Simulation summary

With DFT (r2SCAN), we obtain for YLuSc2InN5 in C2 a formation energy of -1.67 eV per atom.
With PBEsol+D3, we obtain for Hg₂SiGeO₆ in R3̄ a formation energy of -1.66 eV per atom.
Calculations on Cs₄N₆BrCl in Cmmm with hybrid DFT (HSE06) yield a formation energy of -0.73 eV per atom.
Calculations on Sc₆BiO₁₂ in R3̄ with hybrid DFT (HSE06) (remark: doubtful: it includes the strain energy of another functional's geometry) yield a formation energy of -2.99 eV per atom.
Calculations on Sc₅Te₃ in P6₃/mcm with AM05 (remark: doubtful: it includes the strain energy of another functional's geometry) yield a formation energy of -0.89 eV per atom.
With DFT (LDA), we obtain for LuCl₂Br in C2/m a formation energy of -2.34 eV per atom.
With DFT (r2SCAN), we obtain for La₂Ru₄AlIn₃B₂ in I4mm a formation energy of -0.52 eV per atom.
Calculations on WMo₂Cr in P4mm with PET-OMat-S (machine-learned potential) yield a formation energy of 0.05 eV per atom.
With BEEF-vdW, we obtain for a two-dimensional crystal of SrGe₂P₂ in R3̄m (1 layer) a formation energy of -0.37 eV per atom.
Calculations on NiNb₂S₄Se₂ in C2/m with PET-OMat-S (machine-learned potential) (remark: doubtful: it includes the strain energy of another functional's geometry) yield a formation energy of -0.76 eV per atom.
Calculations on LaGa2Si2 in P-3m1 with DFT (PBEsol) yield a formation energy of -0.39 eV per atom.
Calculations on Ba₂Sn₃O₈ in C2/m with hybrid DFT (HSE06) yield a formation energy of -2.11 eV per atom.
With DFT (PBEsol), we obtain for In₃Bi₃Te₅Se in Cm a formation energy of -0.21 eV per atom.
Calculations on K₂SnSeTe in P2₁/m with hybrid DFT (HSE06) yield a formation energy of -0.91 eV per atom.
Calculations on TiSnTe₄ in Cmc2₁ with mBEEF (remark: doubtful: it includes the strain energy of another functional's geometry) yield a formation energy of -0.42 eV per atom.
Calculations on In2AlNAs2 in P3m1 with DFT (r2SCAN) yield a formation energy of -0.20 eV per atom.